Formula  Symmetry  Case  Method  Remark  Energy of formation [eV/atom]
CaFeRhP2  F222  F222 order  PET-OMat-S (machine-learned potential)  -  -0.91
Mg2Lu2Pt3  R-3m  -  LAK  doubtful: it includes the strain energy of another functional's geometry  -1.07
MgCd₂Hg₂S₅  C2/m, no. 12  -  r2SCAN  -  -0.61
Ni₅Mn₃  I4/mmm, no. 139  -  PBEsol  -  0.04
Ga₂Al₄As₃Bi₃  P3m1, no. 156  -  LDA  -  -0.10
UPt₂In  I4/mmm, no. 139  -  rev-vdW-DF2  doubtful: it includes the strain energy of another functional's geometry  -0.55
Ta₃Sb  Pm-3n, no. 223  -  PET-MAD-S 1.6 (machine-learned potential)  -  -0.17
Co5Ni4  I4/mmm  -  r2SCAN  doubtful: it includes the strain energy of another functional's geometry  -0.01
HgAlSbSe  R3m, no. 160  -  PBEsol  -  -0.24
PdPtBi2O8  P2/m  -  r2SCAN  doubtful: it includes the strain energy of another functional's geometry  -0.78
CrAg₅P  P4/mmm, no. 123  -  PBEsol  not the ground state  0.29
BaSrMnZn₂As₂O₂  I4mm, no. 107  -  PBEsol  -  -1.34
Sr₂CuO₂ClI  I4mm, no. 107  -  r2SCAN  -  -2.20
MgGaAlSe₂TeS  P1, no. 1  P1 ordering, 67% unlike pairs  mBEEF  doubtful: it includes the strain energy of another functional's geometry  -0.94
Ba₂SnSe₂S₂  P2₁/m, no. 11  -  HSE06  -  -1.54
Sc₂Zr₃N₄  P-3m1, no. 164  -  vdW-DF3-opt1  -  -1.91
RbHSe  P2₁/m, no. 11  -  PET-MAD-S 1.6 (machine-learned potential)  -  -0.82
Ti₂Mo  C2/m, no. 12  -  HSE06  doubtful: it includes the strain energy of another functional's geometry  -0.07
PbCd₂ZnSe₄  Cm, no. 8  -  PBEsol+D3(BJ)  doubtful: it includes the strain energy of another functional's geometry  -0.38
Ti2HfMoSe8  Cm  -  HSE06  doubtful: it includes the strain energy of another functional's geometry  -1.02
LiMnBiO  Pmma  -  r2SCAN+rVV10  doubtful: it includes the strain energy of another functional's geometry  -1.18
LaCoInGaBi  P-1  P-1 order  BEEF-vdW  doubtful: it includes the strain energy of another functional's geometry  -0.30
ScCu₃O₆  Cmmm, no. 65  -  r2SCAN  -  -1.36
ScRh4Al3  R-3m  -  PBEsol  -  -1.09
Mg₈TiSi₃Se₁₆  Pm, no. 6  -  SOGGA  doubtful: it includes the strain energy of another functional's geometry  -0.92
Sc₃S  R-3c, no. 167  -  mBEEF  doubtful: it includes the strain energy of another functional's geometry  -0.90
BaLaFeNbO₆  Cm, no. 8  -  PBEsol  -  -2.75
Hf₂Nb₃WN₆  Amm2, no. 38  -  PBEsol  -  -1.29
PbMg₂ZnTe₄  Pmm2, no. 25  -  PET-OMat-S (machine-learned potential)  -  -0.59
InAu₂Sb  P4/mmm, no. 123  -  r2SCAN  -  -0.14
MgLaIrGe₂  F222, no. 22  F222-ordered  optPBE-vdW  doubtful: it includes the strain energy of another functional's geometry  -0.64
Ba₂BiI  R-3m, no. 166  -  WC  doubtful: it includes the strain energy of another functional's geometry  -1.41